First-principles data

HSE06+D3(BJ) run on trigonal HfZrS2Se2 (space group P3m1), substitutional iodine impurity at the selenium site (I_Se) (site 4 of 4), 1 in every 16 substituted finished: calculated widest gap near the Fermi level = 1.051 eV, calculated gap between filled and empty levels = 0.000 eV